Simulation summary

hexagonal gallium nitride, (Ca(Ga) + Mn(Ga)) complex, spin state with total moment 4 μB for defect charge -1 and 5 μB for defect charge -2; r2SCAN + one-dimensional multiphonon theory with HSE06 coupling (remark: the pair isn't bound at some charges; other routes probably dominate; such values missed their lab check badly, and real capture can be far faster); electron capture cross section by direct multiphonon emission at room temperature for the defect in charge state -1: 1.3e-20 cm²
4H-silicon carbide, (Mg(Si) + V(Si)) complex, at the h site of Si and the k site of Si, spin moment 2 μB in charge state -2 and 3 μB in charge state -3; HSE06 + one-dimensional multiphonon theory (remark: the same atoms are lower as another defect; the spin is unsure; may be a broken-symmetry spin state; the pair isn't bound at some charges; other routes probably dominate; such values missed their lab check badly, and real capture can be far faster); electron capture cross section by direct multiphonon emission at room temperature for the defect in charge state -2: 2.1e-23 cm²; electron capture cross section by direct multiphonon emission at 150 K for the defect in charge state -2: 1.2e-24 cm²; electron capture cross section by direct multiphonon emission at 450 K for the defect in charge state -2: 1.2e-22 cm²; electron capture coefficient Cn at room temperature by direct multiphonon capture, initial charge state -2: 4.1e-16 cm³/s; local Arrhenius activation energy of the electron-capture cross-section σn at about 300 K, trap charge -2 before capture: 0.11 eV
wurtzite aluminum nitride, point defect Mo(Al), spin state with total moment 1 μB for defect charge +2 and 2 μB for defect charge +1; DD-r2SCAN + one-dimensional multiphonon theory with HSE06 coupling (remark: from an extrapolated curve; other routes probably dominate; such values missed their lab check badly, and real capture can be far faster); hole-capture cross section of the +1 charge state at room temperature, direct multiphonon process: 4.5e-24 cm²
ordered Hf0.5Zr0.5O2 [Pc], point defect S(O), at an O site coordinated by 2 Hf and 1 Zr (mean distance 2.11 Å), magnetic moment 0 μB in charge state +2 and 1 μB in charge state +1, metastable configuration in charge state +1; HISS + one-dimensional multiphonon theory with HSE06 coupling (remark: a lower electronic state was found; one charge is never the lowest (negative U); the carrier changes its orbital on the way; one vibration describes it poorly; the host also self-traps holes; such values missed their lab check badly, and real capture can be far faster); hole-capture cross section of the +1 charge state at room temperature, direct multiphonon process: 1e-16 cm²